[r2SCAN+rVV10] polar orthorhombic (Pca21) HfO2 with Sc on 6.25% of the cation sites and compensating vacancies on 1.56% of the O sites, (001) film at 0% biaxial strain, one quasi-random Hf30Sc2O63 cell: Bader charge of Sc (average) = 2.12 e, Bader charge of Hf (average) = 2.73 e, Bader charge of O (average) = -1.37 e